Computed values

With optB88-vdW//r2SCAN+rVV10, we obtain for the reaction HfCp(NMe2)3 → C11H22HfN3* + H* (by C-H scission; HfCp(NMe2)3 = (cyclopentadienyl)tris(dimethylamido)hafnium) at a full inhibitor layer of methanethiol (bound by MeSH → CH3S* + ½ H2; 6.1 per nm²), less one molecule per cell, on clean (111) surface of copper (1.48 nm² cell) (remark: not checked against measurements; a product has no bond to the surface, and might desorb; the inhibitors move aside, over an unknown barrier) a reaction energy with the products still adsorbed, referenced to the separated reactants of -0.14 eV.
With B2GP-PLYP-D3(BJ)//ωB97X-D3(BJ), we obtain for the gas-phase dissociative ionization e⁻ + ZrCl(OMe)3 → Zr(OMe)3⁺ + Cl + 2 e⁻ (remark: not checked against measurements) a 0 K thermochemical limit for the reaction of 11.04 eV.
With BEEF-vdW on rescaled rev-vdW-DF2 geometries, we obtain for a single Mg dopant replacing a host atom 2.3 Å under the Pt(111) surface (remark: the same calculation in rev-vdW-DF2 missed its lab check on pure metals) an E_f(Mg_Pt) with respect to solid Mg and Pt of -2.68 eV and an energy of the impurity at this site relative to the same kind of site 4.6 Å deep (negative means more stable here) of -0.22 eV.
Calculations on the etch step (*O)2SiF2 + HCl(g) → (*O)SiClF2 + *OH (HCl breaking the Si-O back bond) on OH-terminated a-SiO2, 4.1 OH/nm² (at a site where one Si atom starts bonded to F at 1.58, F at 1.58, O at 1.59, O at 1.61 Å, 1.45 nm² cell) with transition-state theory on ωB97M-V//r2SCAN+rVV10 with a CCSD(T) cluster correction (remark: r2SCAN+rVV10 missed its lab check on barriers; one patch of a glass that a learned potential made; one site of one small amorphous model; the reference surface relaxed to a lower form; the surface is metastable, as it has a lower form) yield a log10 of the reaction rate per free site (s⁻¹) from the gas at 1 Torr and 25 °C of -19.3, a log10 of the reaction rate per free site (s⁻¹) from the gas at 1 Torr and 250 °C of -10.1, a log10 of the reaction rate per free site (s⁻¹) from the gas at 1 Torr and 600 °C of -5.1, a log10 k (k in s⁻¹) at 25 °C, starting from the adsorbed state of -14.4, a log10 k (k in s⁻¹) at 250 °C, starting from the adsorbed state of -3.3 and a log10 k (k in s⁻¹) at 600 °C, starting from the adsorbed state of 2.6.
Calculations on gaseous imidazole⁺ (doublet, cation of: imidazole) with ωB97X-D3(BJ) yield a Hirshfeld N_α − N_β for the NH group of 0.03 and a Hirshfeld spin population on the N atom not bonded to H of -0.01.
Calculations on an O atom (bonded to 4 In; 2.93 Å from the defect) at interstitial H (charge -1; as a hydroxyl; nearest metals In at 2.6 Å, In at 2.7 Å, In at 2.7 Å, Zn at 2.9 Å and Zn at 3.1 Å) in a-InZnO (In:Zn = 1:1) with HSE06 on r2SCAN geometries (remark: such values missed their lab check; a learned potential made the glass; metals trap two of the electrons, and in HSE06 such forms are almost never as stable as charge +1; includes a lasting rearrangement of the glass) yield a ¹⁷O quadrupole coupling C_Q (eQV_zz/h) of -0.86 MHz.
With BEEF-vdW on rescaled rev-vdW-DF2 geometries, we obtain for atomic oxygen incorporated interstitially just below the (110)-oriented Nb surface (1.6 O atoms/nm², most stable site 2.15 to 4.3 Å deep) (remark: the same calculation in rev-vdW-DF2 missed its lab check on pure metals) an absorption energy (O referenced to gas-phase H2O − H2, negative = exothermic) of -1.37 eV and a relative energy (on-surface oxygen taken as zero) of 1.01 eV.
Calculations on K on Zr's site in ZrO2 (space group P42/nmc) (with the pure elements as reservoirs) with rev-vdW-DF2 with HSE06 band edges (remark: not checked against measurements) yield an E_form (E_F at midgap) of 7.46 eV and a stable charge state q at midgap E_F of -3 e.
With RPBE//rev-vdW-DF2, we obtain for the reaction Ru(tmm)(CO)* → Ru(CO)* + tmm* on Ru/Si-terminated CsCl-type RuSi(110) (tmm: trimethylenemethane) (remark: the barrier may be too low, as DFT didn't follow the whole path; DFT didn't follow the whole path) an intrinsic activation energy of the surface step, from the adsorbed reactant of 1.95 eV.
Calculations on Hf0.5Zr0.5O2 in the antipolar orthorhombic phase, space group Pbca (No. 61) (clamped to the polar phase's (111) plane at -1% biaxial strain, in its own lowest orientation, one quasi-random Hf16Zr16O64 cell) with HSE06 on r2SCAN+rVV10 geometries (remark: not checked against measurements) yield a highest occupied level relative to that of the polar Pca2_1 film, aligned at the anions of -0.13 eV and a conduction band edge relative to that of the polar Pca21 film, with levels aligned at the anions of -0.16 eV.
Calculations on gaseous BCl2(NHtBu)⁻ (doublet, anion of: (tert-butylamino)dichloroborane) with ωB97X-D3(BJ) (remark: the ion is at best metastable) yield a q_Hirshfeld(B) of -0.07 e, a Hirshfeld q_min(Cl) of -0.32 e, a highest q_Hirshfeld among the Cl atoms of -0.29 e, a Hirshfeld charge on the tert-butylamido ligand of -0.31 e, a Hirshfeld atomic spin population of boron of 0.62 and a lowest Hirshfeld spin population (N_α − N_β) on one Cl atom of 0.09.
Calculations on Sn2 cluster on W(110) (lowest form found, unreacted with the surface) with GGA-PBEsol (remark: the same calculation in r2SCAN+rVV10 missed its lab check; the program warned about an electronic state) yield a per-atom atomization energy of the supported cluster, to free atoms and the bare surface of 4.86 eV.